Compound  Space group  System  Method  Calculated band gap [eV]
Mn2As  P4/nmm  -  LAK  0.00
N2RuZr  R-3m  -1.5% [11-20] uniaxial strain  GW (G0W0 from PBEsol)  0.79